Simulation summary

We ran dielectric-dependent r2SCAN hybrid on r2SCAN geometries on Bi_As at the Ga core of the 30° Shockley partial dislocation in cubic gallium(III) arsenide (F-43m, no. 216) (Burgers vector 1/6⟨112⟩, line along ⟨110⟩, glide plane (111), core structure: glide set, with its core atoms paired along the line, one defect per 16.0 Å of line) (remark: the same calculation in r2SCAN missed its lab check in Si) and found that its E_b to the dislocation (q = 0, E_b > 0 attractive) is 0.36 eV.
When an O atom (of a hydroxyl; neighbours In at 2.21 Å (which has 5 O), In at 2.26 Å (6 O), In at 2.37 Å (6 O); H at 0.966 Å; 0.97 Å from the defect) at interstitial H (charge +1; as a hydroxyl; nearest metals Ga at 2.7 Å, In at 2.8 Å, In at 2.8 Å, In at 2.8 Å and Zn at 2.9 Å) in In-Ga-Zn oxide (amorphous, 3:1:2 metal atomic ratio) is calculated with r2SCAN with half a core hole (remark: such values missed their lab check; a learned potential made the glass; includes a lasting rearrangement of the glass), the O K-edge XANES onset shift (same atom, with defect minus without) is 1.54 eV and the shift in the center of gravity of the O K-edge absorption relative to the same atom without the defect is 1.43 eV.
We ran HSE06 ΔSCF on r2SCAN+rVV10 geometries on a surface Zn atom (bonded to 3 O, and to N of the adsorbate; 1.1 Å below the adsorbate-free surface's top heavy atom) beside the adsorbed product of the step O-H* + Ga(NMe2)3 → O-Ga(NMe2)2* + HNMe2 on hydroxylated wurtzite ZnO(0001), with 5.6 bridging OH per nm² (coverage 0.92 per nm²) (remark: its lab check passed, but had no case like this; the slab has an unscreened polarization field; the slab's own field lowers the top's lines by roughly 0.2 eV against the substrate's; the product may have lower forms; less sure, as electrons probably drifted into a level that the hole pulls down) and found that its Zn 2p3/2 core-level shift with respect to the substrate line is 0.32 eV.
We ran r2SCAN+rVV10//rev-vdW-DF2 on the reaction 3 Al(CH3CH(CH2)CH3)3(g) + Ni(EtCp)2(g) → NiAl3(s) + 2 cyclo[C(CHCH3)CHCHCHCH](g) + 9 CH3C(CH2)CH3(g) + 11/2 H2(g) (remark: this method missed its lab check, putting depositions too far uphill) and found that its ZPE-uncorrected reaction energy (electronic energies only) is 7.45 eV, its Δ_rG at 200 °C, p_i = 1 bar for every gas is -2.85 eV, its Δ_rG at 300 °C, p_i = 1 bar for every gas is -4.66 eV and its Δ_rG at 400 °C, p_i = 1 bar for every gas is -6.48 eV.
When an O atom (bonded to 4 Zn; 2.91 Å from the defect) at an O vacancy holding two H (charge +2; as one H on metal and a hydroxyl; the missing O was bonded to 2 In and 2 Zn; nearest metals Zn at 1.8 Å, In at 2.4 Å, In at 2.4 Å, Zn at 2.8 Å and Zn at 3.6 Å) in amorphous In-Zn mixed oxide with a molar In-to-Zn ratio of 1:5 is calculated with r2SCAN meta-GGA (remark: such values missed their lab check; a learned potential made the glass), the ¹⁷O quadrupole coupling constant (C_Q) is -1.83 MHz and the EFG asymmetry parameter η is 0.19.
We ran RPBE//r2SCAN+rVV10 on the etch step (*Si)SiI3 + I(g) → *Si• + SiI4(g) (I• breaking the last Si-Si back bond; once the site has reacted with 2 HI) on Si(111), with one H on each top Si atom (1.15 nm² cell) (remark: r2SCAN+rVV10 missed its lab check on barriers; its electronic state is in doubt; other bonds change too; semilocal DFT tends to lower or remove radicals' barriers; the path was followed in a higher electronic state) and found that its activation energy E_a, referenced to the adsorbed state is 0.98 eV and its reverse activation barrier relative to the adsorbed products is 3.01 eV.
When an In atom (bonded to 5 O and 1 H; to 6 O without the defect; 2.02 Å from the defect) at an O vacancy with one H 2.6 Å away (charge -1; as H on metal; the missing O was bonded to 1 In, 1 Ga and 2 Zn; the metals nearest to the vacant site are Ga at 1.6 Å, In at 1.7 Å, Zn at 2.2 Å, Zn at 2.3 Å and Zn at 3.6 Å) in In-Ga-Zn oxide (amorphous, 2:1:1 metal atomic ratio) is calculated with r2SCAN meta-GGA (remark: such values missed their lab check, which had only other elements; a learned potential made the glass; metals trap two of the electrons, and in HSE06 such forms are almost never as stable as charge +1; the sign means little, as η is near 1), the ¹¹⁵In quadrupole coupling C_Q (eQV_zz/h) is 187 MHz and the EFG asymmetry parameter η is 0.93.
When MoCl4(a) → MoCl3(a) + Cl(a) on Si-terminated t-MoSi2(112) predosed to a coverage of 5.6 I atoms/nm² (slab area 1.24 × 10⁻¹⁴ cm² per cell) is calculated with optB88-vdW//rev-vdW-DF2 (remark: the same calculation in rev-vdW-DF2 missed its lab check on clean surfaces' barriers; the barrier may be too high, as the path starts above the reactants' lowest state; the saddle has no imaginary mode on a rigid slab; the surface itself rearranges; the layer rearranges into a higher form than its reference, and a lower one may exist; the search may have missed a lower arrangement of the layer), the apparent activation energy relative to the gas-phase reactant is 0.22 eV and the transition-state energy relative to that on the clean surface, both referenced to the gas phase is 2.87 eV.